Simulation summary

1. C2FeSc in #129: WC E_form -0.37 eV/atom
2. Cd2K2SrTe4 in #12: MACE-MPA-0+D3(BJ) (machine-learned potential) E_form -0.94 eV/atom
3. BaAl2ZrO6 in P4/mmm: HSE06@PBE calculated VBM–CBM gap 3.58 eV
4. Al3As2Se in #164: r2SCAN meta-GGA E_form -0.42 eV/atom
5. PdSi2Zr2 in #71: PBEsol+DMFT largest lasting magnetic moment of any d shell in the paramagnetic regime 0.007 Bohr magnetons, max. d-shell μ_inst 0.794 Bohr magnetons, quasiparticle mass enhancement 1/Z 1.005
6. Al6NiPtRh4 in #123: DFT-LDA (remark: doubtful: it includes the strain energy of another functional's geometry) E_form -1.01 eV/atom
7. Ge2RuZr2 in #127, +0.5% uniaxial deformation along [110]: HSEsol atomic volume 17.0 Å3/atom
8. RbBe4As2P in C2/m: SevenNet-0 (machine-learned potential) (remark: without LO-TO splitting) highest optical phonon frequency at Γ 539 1/cm
9. Ag2FeS4Tl in #82, fixed Ag2TlInS4 cell: r2SCAN meta-GGA net magnetization 0.62 μB per atom
10. Ag3Au2Pt4 in #12: PET-OMat-S (machine-learned potential) atomic volume 16.7 Å3/atom
11. W2SSe2Te in P3m1, +1.6% biaxial strain in the (0001) plane, other dimensions held: GW (G₀W₀@r2SCAN) calculated minimum direct energy gap 1.153 eV
12. NbGe in Immm: r2SCAN meta-GGA DOS within ~0.2 eV of EF 0.265 states/eV per atom, average vF 3.509 10⁵ m/s